reaction H2* → 2 H* on Al-terminated Al3Ti(110) precovered with 21.4 H per nm², supercell area of 1.4 nm²; rev-vdW-DF2 (remark: the barrier may be too high, as the path starts above the reactants' lowest state; the layer rearranges into a higher form than its reference, and a lower one may exist; DFT didn't follow the whole path); breaking H–H bond length in the transition state: 1.10 Å; ν‡ (magnitude of the imaginary frequency, fixed slab): 1197 cm^-1; net adsorbate charge at the transition state from Bader analysis: -0.87 e; zero-point vibrational energy correction to the forward reaction barrier: -0.01 eV
reaction H₂* → 2 H* on N(CH₃)₂-precovered (2.9 nm⁻²), Al/Ir-terminated IrAl(110), supercell area of 1.02 nm²; rev-vdW-DF2 (remark: the saddle is mainly another motion than the bond's breaking); breaking H–H bond length in the transition state: 0.78 Å; ν‡ (magnitude of the imaginary frequency, fixed slab): 530 cm^-1; net adsorbate charge at the transition state from Bader analysis: -0.02 e; zero-point vibrational energy correction to the forward reaction barrier: -0.01 eV